First-principles data

Crystal	System	Theory	Remark	Result
Σ53 (720)[001] symmetric tilt grain boundary in fcc Ir	-	PBEsol + Landauer transport	the same calculation in r2SCAN missed its lab check	RA product 0.801 fΩ m²; mean electron reflection probability 62.2 %; Landauer conductance per unit area 0.7763 ×10¹⁵ S/m²
MnP-type NiSi(010) / 4 atomic planes of hcp Ti(0001) / bcc W(110) junction	bottom/middle/top, surface cell ratio 3:12:13, ε_max = 2.9%, in-plane rotation of close-packed rows between adjacent crystals 13° (lower interface), 0° (upper interface)	r2SCAN + Landauer transport	this method missed its lab check on sharp joins of pure metals; an idealized interface	RA product 4.78 fΩ m²; average reflection probability for electrons incident from the lower NiSi 73.1 %; mean probability of electron backscattering into the upper W for incidence from that side 81.2 %; Landauer conductance per unit area 0.1612 ×10¹⁵ S/m²